Calculations on the (001) facet of monoclinic Al15 C32 Hf1 Lu17 Zr7 (Cm, #8) with r²SCAN (remark: on the HfAl7 side of (001), C next to Hf, H to C and Hf) yield an energy barrier for dissociating gaseous CH4 on the surface (r²SCAN) of 0.63 eV, a CH4 dissociation barrier relative to the adsorbed molecule at the r2SCAN level of 0.99 eV and a r2SCAN TS energy for CH4 dissociation relative to the gas-phase molecule and clean surface of 0.63 eV.
Calculations on monoclinic Cu9 O10 (P2_1/c, #14) with r2SCAN+U+rVV10 yield a maximum magnetic moment on an individual atom of 0.64 μB, a volume magnetization μ0M of 0.00 T and an energy of the lowest non-ferromagnetic order relative to the ferromagnetic state of -43 meV per magnetic atom.
With r²SCAN, we obtain for cubic Ru4 Sc3 Tc4 Ti4 W1 (Fm-3m, #225) an incompressibility of 205 GPa.
Calculations on the (110) facet of tetragonal Hf3 N8 Sc4 (I4/mmm, #139) with r²SCAN yield a surface energy per unit area of 1.31 J m⁻².